## bare Pt(111), surface Pt atom (bonded to 9 Pt, and to Ru of the adsorbate; 0.2 Å above the adsorbate-free surface's top heavy atom) beside the adsorbed product of the step RuCp2 → C10H9Ru* + H* (RuCp2 dissociates at a C-H bond of a ring), coverage 0.94 per nm²
PBEsol ΔSCF on r²SCAN+rVV10 geometries results
remark: its lab check passed, but had no case like this; the program warned about the relaxation's electronic state; the product may have lower forms
EB(Pt 4f7/2) (EF = 0, calibrated to one experimental line): 70.84 eV
platinum 4f7/2 core-electron binding energy shift (ΔCEBE) from the same level in the substrate: -0.23 eV

## pre-reaction adduct of CH3C(O)OH with the OSiH2OSiH2OSiH2OSiH2 ring en route to CH3C(O)OSiH2OSiH2OSiH2OSiH2OH in the gas phase, singlet; second reactant: a molecular model of a siloxane ring of four Si; surface modeled: silica
ωB97X-D3(BJ) results
d(H–O) for the bond broken by the reaction: 0.98 Å
H-O MBO (bond broken on reaction): 0.92
d(Si–O) for the bond broken by the reaction: 1.66 Å
Si-O MBO (bond broken on reaction): 1.02
r(H–O) for the bond made in the reaction: 1.87 Å
H-O MBO (bond formed on reaction): 0.06